compound, space group, system, method, lattice contribution to the thermal conductivity along a within one grain of size 100 nm [W/m·K], b-axis κ_ph within one 100 nm crystallite [W/m·K], lattice thermal conductivity along the c axis within a single 100 nm grain [W/m·K]
Hg₂Cd₂ZnTe₅, "I4̄m2, tetragonal", at 300 K, r2SCAN+rVV10, 0.74, 0.74, 0.35
BaP₃, "C2/m, monoclinic", at 300 K, r2SCAN+rVV10, 1.7, 1.6, 2.2
LuYO₂(O₂), "Cm, monoclinic", at 300 K, r2SCAN, 11, 10, 6.5
Ca₂InSbO₆, "P2₁/c, monoclinic", at 300 K, r2SCAN, 3.6, 3.5, 3.7